Simulation summary

nitrogen substituting for oxygen near the interface of amorphous SiO₂ on amorphous InGaZnO₄, site in the amorphous SiO₂ film, 5.5 Å off interface 1, CN = 2 (Si) by TASK (remark: one site in one model; not converged with the cell's size; the same calculation in HSE06 missed its lab check) -> transition level above valence band of amorphous InGaZnO4 (+2/0) 0.30 eV
OsAl (space group Pm3̄m, #221), Ti_Al, Δμi ≤ 0 and vacancy E_f ≥ 0 as the only bounds on the rich limits, no limits from other compounds by r2SCAN (remark: not checked against measurements) -> solution energy (Os-rich, Ti from bulk Ti) -1.87 eV, solution energy (Al-rich, Ti from bulk Ti) -0.99 eV
ordered In₀.₅Al₀.₅P (space group P4̄m2, #115), Tiᵢ by r²SCAN with HSE06 band edges (remark: a lower state may be missing; a charge may not be stable) -> highest stable charge 4 e, lowest stable charge -1 e
conversion of one adsorbed N₂H₄ to 2 adsorbed NH₂ species on the molybdenum (110) surface precovered by N(CH₃)₂ at an areal density of 2.7 per nm², slab cell with a surface area of 1.12 nm² by optB88-vdW//rev-vdW-DF2 (remark: not checked against measurements) -> reaction energy (each species adsorbed separately) -3.02 eV
c-boron monoarsenide, C_As–C_As pair, charge 0, Cs symmetry, local vibrational mode: the 10th highest of 12 found about its light atoms, in a phonon gap by r2SCAN (remark: the structure may be metastable in r2SCAN; further local modes may be missing) -> share of the mode's kinetic energy (on the defect's C with the longer distance to its nearest B) 0.34, share of the mode's kinetic energy (on a B 1.63 Å from the defect's C) 0.23, share of the mode's kinetic energy (on a B 1.62 Å from the defect's C, the higher in share of 2 such) 0.13, share of the mode's kinetic energy (on a B 1.62 Å from the defect's C, the lower in share of 2 such) 0.09, share of the mode's kinetic energy (on the defect's C with the shorter distance to its nearest B) 0.04, angle of the motion from a ⟨110⟩ direction (for the defect's C with the longer distance to its nearest B) 20 degrees
O vacancy near the interface of orthorhombic Hf₀.₅Zr₀.₅O₂(100) on amorphous Al₂O₃, site in the amorphous Al₂O₃ film, 5.1 Å off interface 1, CN = 3 (Al) by TASK (remark: one site in one model; a metastable level in HSE06; the same calculation in HSE06 missed its lab check) -> transition level above valence band of orthorhombic Hf0.5Zr0.5O2 (+1/0) 3.37 eV
O-site Cl dopant in a-Ga₂O₃, at the oxygen site whose three bonds to gallium measured 1.86, 1.86 and 1.89 Å before defect formation by HISS (remark: a learned potential made the glass; not checked against measurements; one site in one model; one of its charges may have a lower form; may include the glass's own relaxation; includes a lasting rearrangement of the glass) -> transition level below conduction band (+1/-1) 0.24 eV
amorphous In-Zn-O with In:Zn = 1:1, In atom (bonded to 5 O at 2.09 to 2.21 Å), defect-free, melt-quenched sample 7 by LAK on r²SCAN geometries (remark: such values missed their lab check, which had only other elements; a learned potential made the glass) -> quadrupole coupling C_Q of ¹¹⁵In -191 MHz
dimer-reconstructed Ge(100)-(2×1) surface with each dimer atom capped by one H, etch step (*Ge)2(*GeH)GeH + H(g) → (*Ge)(*GeH)GeH2 + *Ge• (H• breaking the Ge-Ge back bond), 1.28 nm² slab cell by r²SCAN+rVV10 -> zero-point correction to the reaction energy (from the separated reactants to the product) 0.19 eV
Ti2AlN (space group P63/mmc), V migration by the interstitial mechanism by r2SCAN -> magnetic moment of V (at the transition state) 1.90 μB, relaxation volume (at the transition state) 13.0 Å³, shortest V-Al distance (at the transition state) 2.57 Å, shortest V-Ti distance (at the transition state) 2.67 Å
shorted capacitor of polar (Pca21) Hf0.5Zr0.5O2 (001) on Ti-ended TiN(111) and under Nb-ended NbN(111), 8 cation planes thick, ordered alloy, rock-salt TiN and rock-salt NbN strained to fit the film, abrupt single-domain model, polarization counted from cubic fluorite, polarized away from the top interface, at the interface that the polarization points away from by r²SCAN+rVV10 (remark: not checked against measurements; an electrode reconstructed; the film became distorted at an interface) -> areal density of contacts from the film's O to the electrode's Nb 22.7 per nm², shortest length of contacts from the film's O to the electrode's Nb 2.14 Å, mean length of contacts from the film's O to the electrode's Nb 2.19 Å, areal density of contacts from the film's Zr to the electrode's Nb 12.6 per nm², shortest length of contacts from the film's Zr to the electrode's Nb 2.90 Å, mean length of contacts from the film's Zr to the electrode's Nb 3.45 Å
clean (111) surface of silver, etch step CH3F(g) → CH3 (on 2 Ag) + F (on 3 Ag) (CH3F breaking its C-F bond), 1.15 nm² slab cell by r²SCAN+rVV10 (remark: not checked against measurements) -> activation barrier (from the adsorbed state) 1.42 eV, transition-state energy (relative to the separated reactants) 1.16 eV, reverse barrier 1.22 eV, overall barrier (largest rise from any state to a later one) 1.42 eV
α-cristobalite SiO2(101) with 4.9 single silanols per nm², band of the O-C stretch of CH3 bonded to O (the 3rd highest in wavenumber of 3 such; one mode per cell) at the reacting site after the step O-H* + Hf(OMe)4 → O-Hf(OMe)3* + MeOH, 1.6 nm² cell by PBEsol (remark: such values missed their lab check in r2SCAN+rVV10; the product may have lower forms) -> harmonic wavenumber 1066 cm-1
amorphous phase of In-Ga-Zn-O with 1:3:2 cation stoichiometry, Ga atom (neighbours O at 1.83, 1.89 and 1.93 Å; H at 1.55 Å; nearest metal Ga at 3.11 Å; 1.55 Å from the defect) at an O vacancy with one H 3.8 Å away (charge -1; as H on metal; the missing O was bonded to 3 Ga; the metals nearest to the vacant site are Ga at 1.4 Å, In at 2.1 Å, Zn at 2.4 Å, Ga at 3.3 Å and Ga at 3.4 Å) by HSE06 ΔSCF on r²SCAN geometries (remark: not checked against measurements; a learned potential made the glass; metals trap two of the electrons, and in HSE06 such forms are almost never as stable as charge +1; without the cell's charged background, about 0.2 eV higher per unit of positive charge) -> core-level Ga 2p binding-energy shift (relative to its element's mean in the defect-free film) -0.27 eV
4H-carborundum (space group P6₃mc, #186), V_Si–C_Si pair, ground-state configuration in each charge state by DD-r²SCAN (remark: the spin is unsure; not checked against measurements) -> relaxation volume (charge 0) -6.4 Å³, slope of the formation energy with tensile biaxial strain in the (001) plane (charge 0) 178 meV/%, slope of the formation energy with tensile strain under uniaxial stress along [100] (charge 0, minimum over orientations) 53 meV/%, slope of the formation energy with tensile strain under uniaxial stress along [100] (charge 0, maximum over orientations) 80 meV/%
amorphous phase of In-Ga-Zn-O with 2:3:1 cation stoichiometry, In atom (bonded to 5 O; 2.47 Å from the defect) at an O vacancy (charge 0; the missing O was bonded to 2 Ga and 1 Zn; nearest metals Ga at 1.5 Å, Zn at 1.8 Å, In at 2.5 Å, Ga at 3.0 Å and Zn at 3.2 Å) by HSE06 on r²SCAN geometries (remark: such values missed their lab check, which had only other elements; a learned potential made the glass; the sign means little, as η is near 1) -> quadrupole coupling C_Q of ¹¹⁵In -328 MHz
GeO₂(110) (rutile, initially clean) + 1.9 HCl(ads) per nm², reaction HCl(g) → HCl(surface, split or whole), 1.07 nm² slab cell by HSE06//r²SCAN+rVV10 (remark: not checked against measurements; sensitive to the slab's thickness) -> mean reaction energy (from zero up to this coverage) -1.51 eV, mean reaction energy (from 0.9 per nm² up to this coverage) -1.52 eV
the aqueous reaction S(O)2(OH)(OOH) + H15FOSi10 (SMILES O[Si]1(F)[SiH]2[SiH2][SiH]3[SiH2][SiH]([SiH2]2)[SiH2][SiH]1[SiH2]3) → H2SO4 + H15FO2Si10 (SMILES O[Si]1(F)O[SiH]2[SiH2][SiH]3[SiH2][SiH]([SiH2]2)[SiH2][SiH]1[SiH2]3), undissociated molecules at 1 mol/L in pure water, no explicit solvent by LC-ωPBE-D3(BJ)/SMD//B3LYP-D4 (remark: checked against only a few measurements) -> Gibbs energy of reaction at 25 °C -531.5 kJ/mol
amorphous phase of In-Ga-Zn-O with 1:1:2 cation stoichiometry, O atom (bonded to 2 Ga and 1 Zn; 2.60 Å from the defect) at interstitial H (charge +1; as a hydroxyl; nearest metals Ga at 2.5 Å, In at 2.6 Å, In at 2.7 Å, Ga at 2.9 Å and Zn at 3.0 Å) by LAK on r²SCAN geometries (remark: such values missed their lab check; a learned potential made the glass) -> quadrupole coupling C_Q of ¹⁷O 4.62 MHz
interstitial N near the interface of amorphous Al2O3 on amorphous InGa3Zn2O8, 0.7 Å into the amorphous InGa3Zn2O8 from interface 2, bonded to 1 In + 2 O at charge +3, bonded to 1 Ga + 1 O + 2 Zn at charge -1 by TASK (remark: one site in one model; the glass itself may hold the carrier; the same calculation in HSE06 missed its lab check) -> transition level above valence band of amorphous InGa3Zn2O8 (0/-1) 2.30 eV
reaction Zr(MeCp)2* → Zr(MeCp)* + (MeCp)* on Al-terminated D023-ZrAl3(110) by harmonic transition-state theory on r²SCAN+rVV10//rev-vdW-DF2 (remark: the same calculation in rev-vdW-DF2 missed its lab check on barriers) -> log10 of the forward rate constant in s⁻¹ (200 °C) 4.3, log10 of the forward rate constant in s⁻¹ (300 °C) 5.8, log10 of the forward rate constant in s⁻¹ (400 °C) 6.9, log10 of the backward rate constant in s⁻¹ (300 °C, per site at unit coverages) 1.6
zinc-blende boron monophosphide, H_P, 1E20 defects/cm3 of charge +2, H relaxes away from the ideal site, phonon scattering by carriers not included by HSE06 (partly with r²SCAN force constants) + T-matrix and Boltzmann transport (remark: the same calculation in r2SCAN missed its lab check on dopants that give free carriers; from a small supercell, whose images affect the defect strongly) -> reduction of the lattice thermal conductivity at 300 K 73 %, added thermal resistivity at 300 K 5.1 m K/kW
transgranular (lattice) diffusion of Sc in fcc Rh by r2SCAN (remark: this method missed its lab check) -> migration barrier of the pair of substitutional Sc and a vacancy on Rh sites 1.83 eV
amorphous Ga-Zn oxide (Ga:Zn = 1:2), Zn atom (bonded to 5 O; to 4 O without the defect; 2.71 Å from the defect) at interstitial H (charge +1; as a hydroxyl; nearest metals Ga at 2.4 Å, Zn at 2.5 Å, Zn at 2.5 Å, Zn at 2.7 Å and Zn at 2.7 Å) by r2SCAN (remark: such values missed their lab check; a learned potential made the glass; includes a lasting rearrangement of the glass; the sign means little, as η is near 1) -> quadrupole coupling C_Q of ⁶⁷Zn -11.9 MHz, field-gradient asymmetry η 0.98